K5NaTe3 (P-62m); DFT-LDA; average volume per atom 39.9 Å³ per atom
ZrSi (zirconium monosilicide) (Fm-3m); r2SCAN meta-GGA; polycrystalline longitudinal sound velocity 6.031 km/s; aggregate shear-wave velocity V_S 3.154 km/s; Debye temperature (elastic) 388.9 K
MgMo4Al (C2/m), -1.2% biaxial strain in the (001) plane; PET-OMat-S (machine-learned potential); strain energy 3.138 meV/atom; mean in-plane stress σ_∥ (positive = tensile) -2.582 GPa
Hf3Se5Te, sheet, -0.8% uniaxial strain along a shortest lattice vector; HSE06@PBE; VBM depth below vacuum 5.65 eV